Computed values

- LaNiPdSbAs in P4/nmm: r2SCAN meta-GGA colour CIELAB (L*) 73, colour CIELAB (a*) -1, colour CIELAB (b*) 2, colour CIELAB (C*) 2